crystal; space group; method; result
Pt-Au-In compound Pt2AuIn2; Immm; DFT-r2SCAN; "Pt 5d PDOS at EF (states/eV/Pt atom) 0.27; Au 5d PDOS at EF (states/eV/Au atom) 0.087; In 5s PDOS at EF (states/eV/In atom) 0.083; In 5p PDOS at EF (states/eV/In atom) 0.33"
C14H18N6; P-1; r²SCAN+SOC; "energy separation of the spin-split valence bands 0.00 meV; valence-band spin-splitting coefficient α 0.00 eV Å; SOC-induced conduction-band spin splitting 0.00 meV; CB spin-splitting coefficient α 0.00 eV Å"
Cs2K2IrO4; C2/m; DFT-HSE06; calculated VBM–CBM gap 2.4 eV
C22H16N2; P-1; r²SCAN+rVV10; "effective electron mass along a direction 4° from [010] 1.2 m0; effective mass of electrons at an angle of 21° to the crystallographic a axis 2.1 m0; electron effective mass at 16° from c* 5.0 m0"